{"formula": "near-interface V_O–H complex for SiO₂ on Si₀.₇₅Ge₀.₂₅(001) pseudomorphically strained to Si", "case": "within non-crystalline SiO₂, 0.4 Å from interface no. 1", "xc": "DFT-HSE06", "remark": "one site in one model; its depth differs with its charge; not checked against measurements", "reaction energy ΔE of passivation by atom exchange with H₂ molecules, for a Fermi level in the middle of the Si₀.₇₅Ge₀.₂₅ band gap (ΔE < 0 if exothermic) [eV]": 0.88}
{"formula": "oxygen-vacancy–hydrogen complex near the interface of Al₂O₃-capped cation-terminated In₀.₅Ga₀.₅As(001)", "case": "0.1 Å from interface 1 into the In₀.₅Ga₀.₅As, whose upper (001) face is cation-terminated and abuts Al₂O₃", "xc": "HISS", "remark": "one site in one model; the passivant doesn't stay bonded at the defect; not checked against measurements", "reaction energy ΔE of passivation by atom exchange with H₂ molecules, for a Fermi level in the middle of the In₀.₅Ga₀.₅As band gap (ΔE < 0 if exothermic) [eV]": -0.19}
{"formula": "an O vacancy with added 2 H near the interface of orthorhombic Hf0.5Zr0.5O2(100) on amorphous Al2O3", "case": "0.7 Å into the amorphous Al2O3 from interface 1", "xc": "DFT-r2SCAN", "remark": "one site in one model; a lower structure may be missing; not checked against measurements", "passivation energy ΔE_pass relative to gas-phase H₂ (negative = exothermic), EF at midgap of orthorhombic Hf₀.₅Zr₀.₅O₂ [eV]": -0.03}
{"formula": "S on N's site with added H near the interface of Si3N4 on the polar faces of GaN", "case": "3.9 Å inside GaN from interface 1, Si₃N₄/GaN on the (0001) Ga face", "xc": "HISS", "remark": "one site in one model; not checked against measurements", "reaction energy ΔE of passivation by atom exchange with H₂ molecules, for a Fermi level in the middle of the GaN band gap (ΔE < 0 if exothermic) [eV]": 0.89}
{"formula": "O vacancy with added H near the interface of amorphous Al₂O₃ on β-Ga₂O₃(-201)", "case": "within non-crystalline Al₂O₃, 3.1 Å from interface no. 1", "xc": "DFT-r2SCAN", "remark": "one site in one model; a lower structure may be missing; the passivant doesn't stay bonded at the defect; includes a wider rearrangement of the stack; its depth differs with its charge; not checked against measurements", "passivation reaction energy (negative if exothermic) exchanging atoms with H2 molecules (Fermi level at mid-gap of β-Ga2O3) [eV]": -0.63}
{"formula": "an N vacancy with added 2 H near the interface of Si3N4 on Si(001)", "case": "3.7 Å into the amorphous Si3N4 from interface 1", "xc": "HISS", "remark": "one site in one model; the passivant doesn't stay bonded at the defect; not checked against measurements", "energy of the passivation reaction with respect to free H₂ molecules, for a Fermi level at the center of the Si bandgap (negative values exothermic) [eV]": -0.80}
{"formula": "Si dangling bond (backed by two Si and one O) with added H near the interface of SiO2 on Si(001) under 1.5% biaxial tension", "case": "0.8 Å from interface 2 on the Si side", "xc": "HISS", "remark": "one site in one model; a lower structure may be missing; the same calculation in HSE06 missed its lab check", "energy of the passivation reaction with respect to free H₂ molecules, for a Fermi level at the center of the Si bandgap (negative values exothermic) [eV]": -1.17}
{"formula": "O dangling bond (backed by one Si) with added H near the interface of amorphous SiO2 on monolayer MoS2", "case": "within non-crystalline SiO₂, 1.5 Å from interface no. 1", "xc": "HSE06+D3(BJ)", "remark": "one site in one model; a lower structure may be missing; this method missed its lab check", "reaction energy for passivation exchanging atoms with gas-phase H₂, Fermi level at mid-gap of monolayer MoS₂, exothermic negative [eV]": -2.15}
{"formula": "•N≡Si2Ga dangling bond with an added H, near the interface of Si₃N₄ on polar-face Al₀.₂₅Ga₀.₇₅N", "case": "1.4 Å into amorphous Si₃N₄ from interface 1 (metal-polar Al₀.₂₅Ga₀.₇₅N(0001)/Si₃N₄)", "xc": "DFT-HSE06", "remark": "one site in one model; a lower structure may be missing; not checked against measurements", "reaction energy ΔE of passivation by atom exchange with H₂ molecules, for a Fermi level in the middle of the Al₀.₂₅Ga₀.₇₅N band gap (ΔE < 0 if exothermic) [eV]": -1.47}
{"formula": "Si substituting for Al, with H added, near the a-Al₂O₃/a-InGaZnO₄ interface", "case": "within non-crystalline Al₂O₃, 0.9 Å from interface no. 1", "xc": "HISS", "remark": "one site in one model; the passivant doesn't stay bonded at the defect; not checked against measurements", "passivation energy with respect to molecular H₂ for EF at midgap of amorphous InGaZnO₄ (exothermic < 0) [eV]": -2.05}
{"formula": "an O vacancy with added 2 H near the interface of orthorhombic Hf0.5Zr0.5O2(100) on amorphous SiO2", "case": "1.9 Å into the amorphous SiO2 from interface 1", "xc": "DFT-r2SCAN", "remark": "one site in one model; the passivant doesn't stay bonded at the defect; not checked against measurements", "passivation energy ΔE_pass relative to gas-phase H₂ (negative = exothermic), EF at midgap of orthorhombic Hf₀.₅Zr₀.₅O₂ [eV]": -1.01}
{"formula": "V_Si decorated with H near the a-SiO₂/a-InGaZnO₄ interface", "case": "within non-crystalline SiO₂, 1.8 Å from interface no. 1", "xc": "HISS", "remark": "one site in one model; includes a wider rearrangement of the stack; not checked against measurements", "passivation energy with respect to molecular H₂ for EF at midgap of amorphous InGaZnO₄ (exothermic < 0) [eV]": -3.37}
{"formula": "C on Si's site with added H near the interface of pseudomorphic Si0.75Ge0.25 on Si(001)", "case": "distance from interface 1 into the Si₀.₇₅Ge₀.₂₅: 3.4 Å", "xc": "HISS", "remark": "one site in one model; not checked against measurements", "reaction energy ΔE of passivation by atom exchange with H₂ molecules, for a Fermi level in the middle of the Si₀.₇₅Ge₀.₂₅ band gap (ΔE < 0 if exothermic) [eV]": 0.45}
{"formula": "P on Si's site with added H near the interface of nitrided SiO2 on 4H-SiC(11-20)", "case": "2.2 Å from interface 1, 4H-SiC side", "xc": "HISS", "remark": "one site in one model; its depth differs with its charge; not checked against measurements", "passivation reaction energy referenced to H₂ molecules, with the Fermi level at midgap of 4H-SiC (negative = exothermic) [eV]": 0.49}
{"formula": "an O vacancy with added H near the interface of amorphous La2O3 on amorphous HfO2", "case": "0.5 Å into the amorphous HfO2 from interface 1", "xc": "DFT-HSE06", "remark": "one site in one model; a lower structure may be missing; the passivant doesn't stay bonded at the defect; includes a wider rearrangement of the stack; not checked against measurements", "passivation energy with respect to molecular H₂ for EF at midgap of amorphous La₂O₃ (exothermic < 0) [eV]": -0.69}
{"formula": "vacant O site with H introduced at the defect near the boundary between Si₄O₅N₂ and (001)-oriented Si", "case": "within non-crystalline Si₄O₅N₂, 1.5 Å from interface no. 1", "xc": "DFT-HSE06", "remark": "one site in one model; the passivant doesn't stay bonded at the defect; not checked against measurements", "energy of the passivation reaction with respect to free H₂ molecules, for a Fermi level at the center of the Si bandgap (negative values exothermic) [eV]": 0.29}